Simulation summary

monoclinic silicon diphosphate (P2₁/c) by DFT (r2SCAN) → ⟨q_Bader⟩(Si) 3.40 e, ⟨q_Bader⟩(P) 3.93 e, ⟨q_Bader⟩(O) -1.61 e
FrMnFeF6 (Imma) by r2SCAN+U → ⟨q_Bader⟩(Fr) 0.96 e, ⟨q_Bader⟩(Mn) 1.69 e, ⟨q_Bader⟩(Fe) 2.12 e, ⟨q_Bader⟩(F) -0.80 e
Zr3Zn2Al (Cmmm) by DFT (r2SCAN) → ⟨q_Bader⟩(Zr) 0.99 e, ⟨q_Bader⟩(Zn) -0.99 e, ⟨q_Bader⟩(Al) -0.99 e
Ta₆PdAu (Pm3̄) by DFT (r2SCAN) → ⟨q_Bader⟩(Ta) 0.56 e, ⟨q_Bader⟩(Pd) -1.53 e, ⟨q_Bader⟩(Au) -1.85 e
Ra₃Hf₂Se₇ (I4/mmm) by r2SCAN+rVV10 → ⟨q_Bader⟩(Ra) 1.54 e, ⟨q_Bader⟩(Hf) 2.11 e, ⟨q_Bader⟩(Se) -1.26 e
Cu₂(SeH)Se (C2/m) by r2SCAN+rVV10 → ⟨q_Bader⟩(Cu) 0.44 e, ⟨q_Bader⟩(H) -0.07 e, ⟨q_Bader⟩(Se) -0.41 e
C14H12O4 (P-1) by r2SCAN+rVV10 → ⟨q_Bader⟩(C) 0.17 e, ⟨q_Bader⟩(H) 0.21 e, ⟨q_Bader⟩(O) -1.22 e
Zr2Ni3Si (R-3m) by DFT (r2SCAN) → ⟨q_Bader⟩(Zr) 1.43 e, ⟨q_Bader⟩(Ni) -0.79 e, ⟨q_Bader⟩(Si) -0.47 e
Sc₂TiSnC (P4/mmm) by DFT (r2SCAN) → ⟨q_Bader⟩(Sc) 1.53 e, ⟨q_Bader⟩(Ti) 1.23 e, ⟨q_Bader⟩(Sn) -1.95 e, ⟨q_Bader⟩(C) -2.33 e
CdHCl (P2₁/c) by DFT (r2SCAN) → ⟨q_Bader⟩(Cd) 0.67 e, ⟨q_Bader⟩(H) -0.01 e, ⟨q_Bader⟩(Cl) -0.66 e
MgCr₂O₂(PO₄)₂ (Fddd) by r2SCAN+U → ⟨q_Bader⟩(Mg) 1.81 e, ⟨q_Bader⟩(Cr) 2.10 e, ⟨q_Bader⟩(P) 3.89 e, ⟨q_Bader⟩(O) -1.38 e
HfNbO4 (P21/c) by DFT (r2SCAN) → ⟨q_Bader⟩(Hf) 2.74 e, ⟨q_Bader⟩(Nb) 2.54 e, ⟨q_Bader⟩(O) -1.32 e